Simulation summary

r²SCAN predicts that an O vacancy with added F near the interface of amorphous Al2O3 on amorphous InGaZn4O7 (5.2 Å into the amorphous Al2O3 from interface 1) (remark: one site in one model; a nearby site is lower; a lower state of another sort isn't counted; includes a wider rearrangement of the stack; a lower structure may be missing; not checked against measurements) has a binding energy of F relative to a free F atom (positive if bound), Fermi level at the VBM of amorphous InGaZn4O7 of 3.72 eV, a binding energy of F relative to a free F atom (positive if bound), Fermi level at midgap of amorphous InGaZn4O7 of 4.38 eV and a detachment energy of fluorine as a free atom when the Fermi level lies at the conduction band edge of amorphous InGaZn4O7 of 5.04 eV.